First-principles data

According to r2SCAN on r2SCAN+rVV10 geometries, a surface Ti atom (bonded to H and 8 Si, and to P of the adsorbate; level with the adsorbate-free surface's top heavy atom) beside reacted PH3 (split into PH2 (on Si and Ti) and H (on Si and Ti)) on bare C54-TiSi2(001) (coverage 0.64 per nm²) (remark: the thin slab distorts; the surface is metastable, as it has a lower form; other products may be lower) has a Bader charge of Ti (ground state) of 1.31 e and a Bader charge of Ti (with the core hole, counting its charge) of 0.90 e.

At the r2SCAN on r2SCAN+rVV10 geometries level, a surface Ti atom (bonded to 3 O, and to 2 O of the adsorbate; 0.9 Å above the adsorbate-free surface's top heavy atom; one of 2 alike) beside intact adsorbed RuO4 on TiN(111), with a full layer of O in the places of the next N, and H on one O in three (coverage 1.08 per nm²) (remark: an idealized termination; partly dissociated, with a bond stretched by over 18%; a bond of the surface opens) shows a Bader charge of Ti (ground state) of 2.19 e, a Bader charge of Ti (with the core hole, counting its charge) of 1.83 e and a range of the initial-state Ti 2p3/2 shifts over the like atoms (highest less lowest) of 0.09 eV.